DFT results

At the r²SCAN+rVV10 on rescaled r²SCAN geometries level, O at an interstitial site (O(i)) in IrSi (space group No. 62) (at 1 bar O2, assuming no compound formation) (remark: not checked against measurements) shows a log10 of the oxygen solubility (atoms per host atom) at 100 °C of -5.7, a log10 of the oxygen solubility (atoms per host atom) at 400 °C of -5.2 and a log10 of the oxygen solubility (atoms per host atom) at 800 °C of -5.0.
According to RPBE on rescaled r²SCAN geometries, O trapped at a vacancy in Ru (space group No. 194) (equilibrated vacancies, P_H2O = P_H2 = 1 bar, provided no compound phase forms) (remark: not checked against measurements) has a log10 of the oxygen solubility (atoms per host atom) at 100 °C of -54.5, a log10 of the oxygen solubility (atoms per host atom) at 400 °C of -31.1 and a log10 of the oxygen solubility (atoms per host atom) at 800 °C of -20.0.
At the RPBE on rescaled r²SCAN geometries level, O at an interstitial site (O(i)) in TiSi2 (space group No. 63) (at 1 bar O2, assuming no compound formation) (remark: not checked against measurements) shows a log10 of the oxygen solubility (atoms per host atom) at 100 °C of -2.3, a log10 of the oxygen solubility (atoms per host atom) at 400 °C of -3.5 and a log10 of the oxygen solubility (atoms per host atom) at 800 °C of -4.0.
At the RPBE on rescaled r²SCAN geometries level, O at an interstitial site (O(i)) in TiAl3 (space group No. 139) (p(H2O) = p(H2) = 1 bar, assuming no compound formation) (remark: not checked against measurements) shows a log10 of the oxygen solubility (atoms per host atom) at 100 °C of -7.7, a log10 of the oxygen solubility (atoms per host atom) at 400 °C of -4.9 and a log10 of the oxygen solubility (atoms per host atom) at 800 °C of -3.5.
According to RPBE on rescaled r²SCAN geometries, interstitial O in NbAl3 (space group I4/mmm) (under 1 bar of O2, if no compound forms) (remark: not checked against measurements; beyond the dilute limit, so only a formal value) has a log10 of the oxygen solubility (atoms per host atom) at 100 °C of 9.8, a log10 of the oxygen solubility (atoms per host atom) at 400 °C of 3.4 and a log10 of the oxygen solubility (atoms per host atom) at 800 °C of 0.5.
At the RPBE on rescaled r²SCAN geometries level, interstitial O in Ta2N (space group P-31m) (under 1 bar each of H2O and H2, if no compound forms) (remark: not checked against measurements) shows a log10 of the oxygen solubility (atoms per host atom) at 100 °C of -17.8, a log10 of the oxygen solubility (atoms per host atom) at 400 °C of -10.9 and a log10 of the oxygen solubility (atoms per host atom) at 800 °C of -7.6.
At the r²SCAN level, O at an interstitial site (O(i)) in V (space group No. 229) (p(H2O) = p(H2) = 1 bar, assuming no compound formation) (remark: this method missed its lab check on heats of solution; run without spin, though r2SCAN would give the crystal moments; beyond the dilute limit, so only a formal value) shows a log10 of the oxygen solubility (atoms per host atom) at 100 °C of 31.8, a log10 of the oxygen solubility (atoms per host atom) at 400 °C of 16.8 and a log10 of the oxygen solubility (atoms per host atom) at 800 °C of 10.1.
At the r²SCAN+rVV10 on rescaled r²SCAN geometries level, interstitial O in CuAl2 (space group I4/mcm) (under 1 bar each of H2O and H2, if no compound forms) (remark: not checked against measurements; beyond the dilute limit, so only a formal value) shows a log10 of the oxygen solubility (atoms per host atom) at 100 °C of 22.0, a log10 of the oxygen solubility (atoms per host atom) at 400 °C of 11.1 and a log10 of the oxygen solubility (atoms per host atom) at 800 °C of 6.2.
According to PBEsol on rescaled r²SCAN geometries, O trapped at a vacancy in Pt (space group Fm-3m) (vacancies in equilibrium, under 1 bar each of H2O and H2, if no compound forms) (remark: not checked against measurements; run without spin, though r2SCAN would give the crystal moments) has a log10 of the oxygen solubility (atoms per host atom) at 100 °C of -52.3, a log10 of the oxygen solubility (atoms per host atom) at 400 °C of -29.6 and a log10 of the oxygen solubility (atoms per host atom) at 800 °C of -18.8.
At the PBEsol on rescaled r²SCAN geometries level, interstitial O in TiSi (space group Pnma) (under 1 bar each of H2O and H2, if no compound forms) (remark: not checked against measurements) shows a log10 of the oxygen solubility (atoms per host atom) at 100 °C of -16.9, a log10 of the oxygen solubility (atoms per host atom) at 400 °C of -10.3 and a log10 of the oxygen solubility (atoms per host atom) at 800 °C of -7.0.
At the r²SCAN level, O at an interstitial site (O(i)) in HfN (space group No. 225) (at 1 bar O2, assuming no compound formation) (remark: not checked against measurements; beyond the dilute limit, so only a formal value) shows a log10 of the oxygen solubility (atoms per host atom) at 100 °C of 5.3, a log10 of the oxygen solubility (atoms per host atom) at 400 °C of 0.6 and a log10 of the oxygen solubility (atoms per host atom) at 800 °C of -1.5.
According to r²SCAN, O at an interstitial site (O(i)) in TiAl (space group No. 123) (p(H2O) = p(H2) = 1 bar, assuming no compound formation) (remark: not checked against measurements; run without spin, though r2SCAN would give the crystal moments; beyond the dilute limit, so only a formal value) has a log10 of the oxygen solubility (atoms per host atom) at 100 °C of 16.2, a log10 of the oxygen solubility (atoms per host atom) at 400 °C of 8.0 and a log10 of the oxygen solubility (atoms per host atom) at 800 °C of 4.4.
According to RPBE on rescaled r²SCAN geometries, O at an interstitial site (O(i)) in Ti2AlC (space group No. 194) (p(H2O) = p(H2) = 1 bar, assuming no compound formation) (remark: not checked against measurements; beyond the dilute limit, so only a formal value) has a log10 of the oxygen solubility (atoms per host atom) at 100 °C of 12.2, a log10 of the oxygen solubility (atoms per host atom) at 400 °C of 5.6 and a log10 of the oxygen solubility (atoms per host atom) at 800 °C of 2.7.
According to r²SCAN+rVV10 on rescaled r²SCAN geometries, O at an interstitial site (O(i)) in Ir (space group No. 225) (at 1 bar O2, assuming no compound formation) (remark: the same calculation in r2SCAN missed its lab check on heats of solution) has a log10 of the oxygen solubility (atoms per host atom) at 100 °C of -35.0, a log10 of the oxygen solubility (atoms per host atom) at 400 °C of -21.6 and a log10 of the oxygen solubility (atoms per host atom) at 800 °C of -15.3.
According to PBEsol on rescaled r²SCAN geometries, O at an interstitial site (O(i)) in RhSi (space group No. 62) (at 1 bar O2, assuming no compound formation) (remark: not checked against measurements) has a log10 of the oxygen solubility (atoms per host atom) at 100 °C of -8.9, a log10 of the oxygen solubility (atoms per host atom) at 400 °C of -7.2 and a log10 of the oxygen solubility (atoms per host atom) at 800 °C of -6.3.
According to PBEsol on rescaled r²SCAN geometries, O at an interstitial site (O(i)) in Mo (space group No. 229) (at 1 bar O2, assuming no compound formation) (remark: the same calculation in r2SCAN missed its lab check on heats of solution; beyond the dilute limit, so only a formal value) has a log10 of the oxygen solubility (atoms per host atom) at 100 °C of 0.0 and a log10 of the oxygen solubility (atoms per host atom) at 400 °C of -1.4.
According to RPBE on rescaled r²SCAN geometries, interstitial O in PtAl2 (space group Fm-3m) (under 1 bar of O2, if no compound forms) (remark: not checked against measurements; a lower, broken-up form of the interstitial isn't counted; beyond the dilute limit, so only a formal value) has a log10 of the oxygen solubility (atoms per host atom) at 100 °C of 13.0, a log10 of the oxygen solubility (atoms per host atom) at 400 °C of 5.6 and a log10 of the oxygen solubility (atoms per host atom) at 800 °C of 2.2.
According to r²SCAN+rVV10 on rescaled r²SCAN geometries, interstitial O in TaC (space group Fm-3m) (under 1 bar each of H2O and H2, if no compound forms) (remark: not checked against measurements) has a log10 of the oxygen solubility (atoms per host atom) at 100 °C of -59.1, a log10 of the oxygen solubility (atoms per host atom) at 400 °C of -33.6 and a log10 of the oxygen solubility (atoms per host atom) at 800 °C of -21.6.
According to r²SCAN, O trapped at a vacancy in Hf (space group No. 194) (equilibrated vacancies, P_H2O = P_H2 = 1 bar, provided no compound phase forms) (remark: not checked against measurements; a site further from the vacancy may bind it more; beyond the dilute limit, so only a formal value) has a log10 of the oxygen solubility (atoms per host atom) at 100 °C of 15.3, a log10 of the oxygen solubility (atoms per host atom) at 400 °C of 7.9 and a log10 of the oxygen solubility (atoms per host atom) at 800 °C of 4.7.
According to PBEsol on rescaled r²SCAN geometries, interstitial O in Ta (space group Im-3m) (under 1 bar each of H2O and H2, if no compound forms) (remark: the same calculation in r2SCAN missed its lab check on heats of solution; beyond the dilute limit, so only a formal value) has a log10 of the oxygen solubility (atoms per host atom) at 100 °C of 16.6, a log10 of the oxygen solubility (atoms per host atom) at 400 °C of 8.5 and a log10 of the oxygen solubility (atoms per host atom) at 800 °C of 4.9.
According to r²SCAN, O at an interstitial site (O(i)) in Ni3Al (space group No. 221) (at 1 bar O2, assuming no compound formation) (remark: not checked against measurements; run without spin, though r2SCAN would give the crystal moments; beyond the dilute limit, so only a formal value) has a log10 of the oxygen solubility (atoms per host atom) at 100 °C of 0.5 and a log10 of the oxygen solubility (atoms per host atom) at 400 °C of -1.9.
According to PBEsol on rescaled r²SCAN geometries, interstitial O in TaN (space group P-62m) (under 1 bar of O2, if no compound forms) (remark: not checked against measurements; beyond the dilute limit, so only a formal value) has a log10 of the oxygen solubility (atoms per host atom) at 100 °C of 23.8, a log10 of the oxygen solubility (atoms per host atom) at 400 °C of 10.8 and a log10 of the oxygen solubility (atoms per host atom) at 800 °C of 4.8.
According to PBEsol on rescaled r²SCAN geometries, O at an interstitial site (O(i)) in ScAl (space group No. 221) (p(H2O) = p(H2) = 1 bar, assuming no compound formation) (remark: not checked against measurements; beyond the dilute limit, so only a formal value) has a log10 of the oxygen solubility (atoms per host atom) at 100 °C of 29.3, a log10 of the oxygen solubility (atoms per host atom) at 400 °C of 15.4 and a log10 of the oxygen solubility (atoms per host atom) at 800 °C of 9.2.
At the RPBE level, interstitial O in Co (space group P63/mmc) (ferromagnetic, under 1 bar of O2, if no compound forms) (remark: this method missed its lab check on heats of solution) shows a log10 of the oxygen solubility (atoms per host atom) at 100 °C of -8.6, a log10 of the oxygen solubility (atoms per host atom) at 400 °C of -6.9 and a log10 of the oxygen solubility (atoms per host atom) at 800 °C of -6.0.